First-principles data

When PaCuLiTe3 [Cmcm, #63] is calculated with r2SCAN+rVV10, the hole DOS effective mass is 2.1 m_e, the effective density of states for holes at T = 300 K is 7.5e+19 cm^-3 and the valence-band separation E_v1 − E_v2 within the VBM spin channel is 0.00 eV.
We ran r2SCAN+rVV10 shifted to the HSE06 gap on magnesium hexafluoroantimonate [P-1, #2] and found that its photon energy at which the direct absorption coefficient reaches 1 μm⁻¹ is 7.16 eV, its computed E_onset − E_g is 0.12 eV, its photon energy at which the direct absorption coefficient reaches 10 μm⁻¹ is 7.78 eV, its direct absorption coefficient at 589 nm is 0.00 per μm and its ideal PCE at 0.5 μm absorber thickness (direct transitions only) is 0.0 %.
We ran r2SCAN+rVV10 on Cs3Pm2TbSe6 [C2/m] and found that its conduction-band effective mass is 0.48 m_e.
We ran r2SCAN on RuNiS4 [P21/c, #14] and found that its conduction-band effective mass is 1.90 m_e.
When ZnNi8Sc3 [R3m, #160] is calculated with r2SCAN, the B_0 is 160 GPa.
When Sr2Pd3PtZn4 [P-4m2] is calculated with r2SCAN, the absorptive part of the interband relative permittivity at 3 eV is 7.6 and the absorptive part of the interband relative permittivity at 5 eV is 3.6.
When Al3Pd4Zr2 [C2/m, #12] is calculated with r2SCAN, the density of states at the Fermi level is 0.48 per eV per atom.
We ran r2SCAN+rVV10 on SiPF [P3m1] and found that its ratio of bulk to shear moduli (K/G) is 1.42, its longitudinal elastic wave velocity (v_l) is 5.24 km s⁻¹, its transverse sound velocity is 3.16 km s⁻¹, its mean sound velocity v_m is 3.49 km s⁻¹, its Debye temperature θ_D is 389 K and its theoretical minimum κ_L is 0.90 W/m·K.
We ran r2SCAN shifted to the HSE06 gap on ordered Sn0.5Ge0.5O2 [Cmmm, #65] and found that its photon energy at which the direct absorption coefficient reaches 1 μm⁻¹ is 3.79 eV, its computed E_onset − E_g is 0.82 eV, its photon energy at which the direct absorption coefficient reaches 10 μm⁻¹ is 5.12 eV, its direct absorption coefficient at 589 nm is 0.00 per μm and its ideal PCE at 0.5 μm absorber thickness (direct transitions only) is 0.3 %.
We ran r2SCAN on PdPbP2O7 [Pnma, #62] and found that its conduction-band effective mass is 4.40 m_e.
When GdTlSiSe4 [P21, #4] is calculated with r2SCAN+rVV10, the Gd spin moment magnitude (with SOC) is 6.98 μ_B.
When Sr2CsIO6 [R3, #146] is calculated with r2SCAN, the energy separation between the two highest valence bands is 0.03 eV.